DFT results

We ran HSE06 hybrid DFT on Cs3LiAuI5 (No. 1) and found that its calculated energy gap is 3.18 eV.
When Cs2CaHfO4 (No. 82) is calculated with HSE06 hybrid DFT, the calculated energy gap is 4.84 eV.
We ran HSE06 hybrid DFT on Cs3H(SH)2 (P4/n) and found that its calculated energy gap is 3.96 eV.
When Li3YBi2 (No. 164) is calculated with HSE06 hybrid DFT, the calculated energy gap is 0.10 eV.
When InAlWO6 (No. 102) is calculated with r2SCAN meta-GGA, the calculated energy gap is 2.23 eV.
When lead pyrotantalate (No. 46) is calculated with HSE06 hybrid DFT, the calculated energy gap is 3.68 eV.
When sodium disilicate (No. 33) is calculated with r2SCAN meta-GGA, the calculated energy gap is 5.27 eV.
When cadmium indium selenide (No. 121) is calculated with HSE06 hybrid DFT, the calculated energy gap is 1.69 eV. When CdIn2Se4 (α, P-42m) is measured, the band gap is 1.48 eV (indirect, optical absorption).
When CdGaPS (Cc) is calculated with HSE06 hybrid DFT, the calculated energy gap is 2.09 eV.
We ran r2SCAN meta-GGA on Na3NbS4 (No. 121) and found that its calculated energy gap is 2.76 eV.
We ran HSE06 hybrid DFT on magnesium bromide (No. 72) and found that its calculated energy gap is 5.35 eV. In the lab, MgBr2 (P-3m1) shows a band gap of 8.2 eV.
When KNaLuF5 (No. 2) is calculated with HSE06 hybrid DFT, the calculated energy gap is 8.70 eV.
When NbSeCl (No. 186) is calculated with HSE06 hybrid DFT, the calculated energy gap is 1.51 eV.
When RbBe2F5 (No. 5) is calculated with r2SCAN meta-GGA, the calculated energy gap is 8.08 eV.
We ran r2SCAN meta-GGA on YAlBr6 (No. 146) and found that its calculated energy gap is 4.06 eV.
When BaGaBi (P-3m1) is calculated with HSE06 hybrid DFT, the calculated energy gap is 0.00 eV.
When iron ditelluride (No. 205) is calculated with HSE06 hybrid DFT, the calculated energy gap is 0.00 eV. In the lab, FeTe2 (marcasite, Pnnm) shows a band gap of 0.92 eV (polycrystal, thermal gap, from data above 600 K).
When Li4UO5 (I4/m) is calculated with HSE06 hybrid DFT, the calculated energy gap is 4.04 eV.
We ran HSE06 hybrid DFT on RbNaSeO3 (P-3m1) and found that its calculated energy gap is 5.58 eV.
When Ca2AsH (No. 63) is calculated with HSE06 hybrid DFT, the calculated energy gap is 1.79 eV.
When CsPdBr3 (No. 12) is calculated with HSE06 hybrid DFT, the calculated energy gap is 2.53 eV.
When niobium oxytribromide (No. 113) is calculated with r2SCAN+D4, the calculated energy gap is 2.26 eV.
We ran HSE06 hybrid DFT on LiMgBS3 (No. 182) and found that its calculated energy gap is 1.86 eV.
We ran r2SCAN meta-GGA on CsCoRuAs2 (I-4m2) and found that its calculated energy gap is 0.00 eV.
We ran HSE06 hybrid DFT on K2LiAlH3F3 (No. 166) and found that its calculated energy gap is 4.75 eV.
When LiCaAlF6 (P-31c) is calculated with DD-RSH-CAM, the calculated energy gap is 14.92 eV. In experiments on it, the band gap is 12.65 eV (Li2ZrF6 type).
When LiPaN2 (No. 141) is calculated with HSE06 hybrid DFT, the calculated energy gap is 3.01 eV.
When CaB2O4 (I-4) is calculated with r2SCAN meta-GGA, the calculated energy gap is 7.54 eV.
When ZnSe9 (No. 5) is calculated with HSE06 hybrid DFT, the calculated energy gap is 1.83 eV.
We ran HSE06 hybrid DFT on RbHSO4 (P1) and found that its calculated energy gap is 7.09 eV.
When LiSc2Al (No. 225) is calculated with r2SCAN meta-GGA, the calculated energy gap is 0.00 eV.
We ran r2SCAN+rVV10 on RbTlAl2Te4 (No. 97) and found that its calculated energy gap is 2.40 eV.